α-cristobalite SiO2(101) with 4.9 single silanols per nm², band of the Si-O stretch of OH bonded to Hf and Si (one mode per cell) at the reacting site after the step O-HfBr3* + NH3 → O-HfBr2(NH2)* + HBr (earlier: HfBr4 binds at O-H and loses Br as HBr), 1.6 nm² cell by rev-vdW-DF2 (remark: the product may have lower forms) -> mean length of the stretching bonds 1.685 Å